Calculated properties

When Ag2AsO3F (C2/c) is calculated with PBEsol, the Hill-averaged shear modulus GH is 8.45 GPa and the VRH Young's modulus is 23.92 GPa.
When IrCo3Si4 (R3) is calculated with GFN1-xTB (tight binding), the Hill-averaged shear modulus GH is 61.95 GPa, the VRH Young's modulus is 165.8 GPa, the C11 is 258.6 GPa, the C12 is 136.1 GPa, the C13 is 130.5 GPa and the C33 is 231.8 GPa.
We ran MACE-MPA-0+D3(BJ) (machine-learned potential) on ZnCaO2 (R3m) and found that its Hill-averaged shear modulus GH is 19.66 GPa, its VRH Young's modulus is 55.22 GPa, its C11 is 135.6 GPa, its C12 is 80.57 GPa, its C13 is 67.13 GPa and its C33 is 169.9 GPa.
When Sn2Ag3Ni3 (Pmm2) is calculated with MACE-MPA-0 (machine-learned potential), the Hill-averaged shear modulus GH is 26.25 GPa and the VRH Young's modulus is 72.20 GPa.